With DFT-HSE06, we obtain for a (10-10)-oriented film of TaAu5 (approximately 13 Å in thickness, {11-20}-oriented with respect to the parent hexagonal axes) a computed band gap of 0.00 eV. With DFT-r2SCAN, we obtain for a neutral Ni vacancy in ScPtPdNi (space group Pmmm) (32-atom cell) a density of states within about 0.4 eV of the Fermi energy of 0.602 states/eV per atom, a spin polarization around the Fermi energy of -47.76 %, a total magnetization of the cell of 3.734 μ_B and a largest atomic spin magnetic moment of 0.599 μ_B. With DFT-r2SCAN, we obtain for Ta4Fe15NiRh4 (space group R3m) a density of states within about 0.4 eV of the Fermi energy of 0.814 states/eV per atom, a spin polarization around the Fermi energy of -44.99 % and a largest atomic spin magnetic moment of 2.633 μ_B. With mBJ, we obtain for GeSSe (space group Pccm) a harmonic average of the effective mass of holes over crystal directions of 2.289 m0. Calculations on Cu2ZrSe3 (space group P2_1/m) with r²SCAN+D3(BJ) yield an effective mass of electrons of 0.56 m0. With optB88-vdW, we obtain for the (100) surface of RuIr2Cu2Al4 (space group I-4m2) (6.1 Å film) a density of states within about 0.2 eV of the Fermi energy of 0.572 states/eV per atom. With DFT-r2SCAN, we obtain for YNbAsO (space group P4/nmm) an a of 3.956 Å, a unit-cell parameter c of 9.022 Å, a density of 6.415 g/cm³, an average nearest-neighbor distance of 2.456 Å and a shortest interatomic distance d_min of 2.253 Å. With r²SCAN+rVV10, we obtain for the (001) surface of CrAl8 (space group I4/mmm) (3.9 Å thick) an E_vac − EF of 4.53 eV. With DFT-r2SCAN, we obtain for the (001) surface of Ir2Rh (space group I4_1/amd) (22.9 Å thick) a density of states within about 0.2 eV of the Fermi energy of 1.076 states/eV per atom. With DFT-PBEsol, we obtain for C2SiGe5 (space group Pm) a computed band gap of 0.00 eV. Calculations on a neutral As self-interstitial (As_i) in Sr2As (space group I4/mmm) (30-atom cell, As-rich growth conditions) with DFT-r2SCAN (remark: doubtful) yield an energy of formation of -1.15 eV. Calculations on Au4Ag3Al (space group P4/mmm) with optB88-vdW yield a density of states within about 0.4 eV of the Fermi energy of 0.272 states/eV per atom. Calculations on Re substituting for Ta in theta-TaN (space group P-6m2) (1 in 18) with DFT-HSE06 yield a density of states within about 0.4 eV of the Fermi energy of 0.087 states/eV per atom. Calculations on Mg substituting for Nb in A15 Nb3Al (space group Pm-3n) (1 in 24) with rev-vdW-DF2 (remark: doubtful: it includes the strain energy of another functional's geometry) yield an energy of substitution of 0.47 eV. With DFT-r2SCAN, we obtain for the (100) surface of trimanganese silicide (space group Pmmn) (10.2 Å thick) a total magnetic moment per atom of 1.66 Bohr magnetons per atom. With vdW-DF2, we obtain for Ca2Cu2Si (space group C2/c) (remark: doubtful: it includes the strain energy of another functional's geometry) a heat of formation of -0.34 eV atom⁻¹. With DFT-HSE06, we obtain for a (100)-oriented film of dicobalt germanide (ca. 7 Å thick, outermost cobalt exchanged for platinum) a computed band gap of 0.00 eV. Calculations on Ru incorporated on the Ge sublattice (RuGe) in germanium(IV) sulfide (space group I-42d) (sublattice concentration 1/10) with r²SCAN+D3(BJ)-ATM yield an energy of substitution of 1.46 eV. With DFT-HSE06, we obtain for vanadium incorporated on the Ti sublattice in NiAs-type titanium monoselenide (sublattice concentration 1/18) a density of states within about 0.4 eV of the Fermi energy of 0.431 states/eV per atom. Calculations on a neutral Pd-on-Zn antisite defect (PdZn) (site 3 of 3) in La2PdZn4Ga3 (space group P-4m2) (30-atom simulation cell) with BEEF-vdW yield a density of states within about 0.4 eV of the Fermi energy of 0.473 states/eV per atom. Calculations on CuIn3P2Te2 (space group P-4m2) with r²SCAN+D3(BJ) yield a computed widest gap in the density of states around EF of 0.338 eV and a computed highest occupied to lowest unoccupied eigenvalue gap of 0.338 eV. With DFT-HSE06, we obtain for Nb2TiVS5O3 (space group Cm) a total magnetic moment per atom of 0.18 Bohr magnetons per atom. Calculations on the (101) surface of Y3Ag2In (space group P4/mmm) (10.3 Å thick) with DFT-PBEsol yield a surface energy γ of 1.32 J m-2. Calculations on In substituting for Pd (site 2 of 2) in D024 TiPd3 (space group P63/mmc) (1 in 36) with DFT-HSE06 yield an energy of substitution of 0.82 eV. With DFT-HSE06, we obtain for SrCu3Si2 (space group P6_3/mmc) a density of states within about 0.4 eV of the Fermi energy of 0.336 states/eV per atom. With EV93, we obtain for MgCoCuO4 (space group Imma) (remark: doubtful: the moment doesn't fit the electron count, so bands are partly filled on this k-mesh) a largest atomic spin magnetic moment of 0.863 μ_B. Calculations on Pb8Se3S5 (space group P2/m) with DFT-PBEsol yield a cell volume per atom of 26.7 Å3/atom. With LDA+SOC, we obtain for Si substituting for Bi in rock-salt LuBi (space group Fm-3m) (25% Si) a density of states within about 0.4 eV of the Fermi energy of 0.373 states/eV per atom. With r²SCAN+D3(BJ)-ATM, we obtain for the (100) surface of Cs2RhF4Cl2 (space group I4/mmm) (6.9 Å thick) a surface energy γ of 0.22 J m-2. With DFT-HSE06, we obtain for P incorporated on the C sublattice (PC) in dititanium carbide (space group I4_1/amd) (sublattice concentration 1/8) an energy of substitution of 0.93 eV. Calculations on a two-dimensional structure of Nb2WS5Se (space group Cm) (1L nanosheet) with DFT-r2SCAN (remark: doubtful) yield an E_vac − EF of 6.12 eV. With mBEEF, we obtain for a Re substitutional on Sn in columbite-type SnO2 (1 in every 8 substituted) (remark: doubtful: differences from other cells or methods may come from unequal k-meshes, smearings or other settings) a largest atomic spin magnetic moment of 2.419 μ_B.